Compound	Symmetry	Case	Functional	Result
TaSnS3Se	Pmc2_1, #26	-	r2SCAN+rVV10	density of states within about 0.4 eV of the Fermi energy 0.308 states/eV per atom
YNiCuZn	R3m, #160	-	r²SCAN	density of states within about 0.4 eV of the Fermi energy 0.544 states/eV per atom
Ti3Te2Se	R32, #155	-	PBEsol+DMFT	maximum PM-phase persistent d-shell moment 0.127 Bohr magnetons; largest instantaneous d-shell magnetic moment 1.676 Bohr magnetons; quasiparticle mass renormalization 1.262
Cs2CAs2	C2/m, #12	-	AM05	calculated E_g 1.41 eV
Mn5Fe	Cmmm	-	MACE-MPA-0 (machine-learned potential)	G_Hill 69.89 GPa; Young's modulus (Voigt–Reuss–Hill average) 181.9 GPa; maximum zone-centre phonon frequency ω_max of the modelled cell 182.8 cm-1; Poisson's ratio (Hill) 0.301; speed of sound (longitudinal, polycrystalline) 5.442 km/s; shear sound speed (polycrystalline) 2.904 km/s
aluminum orthovanadate	Fd-3m, #227	-	r²SCAN	E_f -2.74 eV per atom
HfPtCo2Ni2	P-4m2, #115	2 + 2 superlattice	GGA-PBEsol	E_f -0.44 eV per atom
PuGa2	P6/mmm, #191	-	vdW-DF-cx	density of states within about 0.4 eV of the Fermi energy 1.931 states/eV per atom; spin polarisation near the Fermi level 69.36 %; largest on-site spin moment 5.214 Bohr magnetons
LaIr2AsSi	I4mm, #107	-	GGA-PBEsol	density of states within about 0.4 eV of the Fermi energy 0.412 states/eV per atom
ordered Ba0.5Sr0.5SnN2	I-4, #82	1 + 1 superlattice	PET-OMat-S (machine-learned potential)	E_f -0.34 eV per atom
Sc2AsS	R-3m, #166	-	PET-OMat-S (machine-learned potential)	atomic volume 19.2 Å3/atom
Cu2CrSbTe4	R-3m, #166	1 + 1 superlattice	GGA-PBEsol	single-crystal elastic constant C11 49.56 GPa; single-crystal elastic constant C12 20.16 GPa; single-crystal elastic constant C13 41.57 GPa; single-crystal elastic constant C33 158.6 GPa; single-crystal elastic constant C44 0.17 GPa; largest on-site spin moment 3.150 Bohr magnetons